We ran HSE06 on Ru on C's site in C (Fd-3m) (charge +1, spin 1/2, about D2d symmetry, nucleus: C with 4 C at 1.51 to 1.56 Å, 2.58 Å from the atom with the most spin, mean of 8 alike) and found that its principal ¹³C hyperfine value (smallest in size) is 5.44 MHz, its principal ¹³C hyperfine value (middle in size) is 5.64 MHz, its principal ¹³C hyperfine value (largest in size) is 9.96 MHz and its core-polarization part of the isotropic ¹³C hyperfine coupling is -0.61 MHz. When Se on C's site in 4H-SiC (P63mc) (4H polytype, charge +1, spin 1/2, on the hexagonal site of C, about Cs symmetry, nucleus: C with 4 Si at 1.85 to 1.89 Å, 4.4 Å from the atom with the most spin, mean of 3 alike) is calculated with HSE06, the principal ¹³C hyperfine value (smallest in size) is 20.4 MHz, the principal ¹³C hyperfine value (middle in size) is 20.4 MHz, the principal ¹³C hyperfine value (largest in size) is 23.3 MHz and the core-polarization part of the isotropic ¹³C hyperfine coupling is -0.43 MHz.